Calculated properties

r2SCAN+rVV10 run on cesium platinum oxide CsPt2O3 in No. 164 finished: static k value = 9.3
r2SCAN+rVV10 run on NaHg2O2I in P6222 finished: static k value = 9.3
r2SCAN run on K2Sr(O2)2 in No. 72 finished: static k value = 8.1
r2SCAN+rVV10 run on AsSeI in No. 156 finished: static k value = 65.5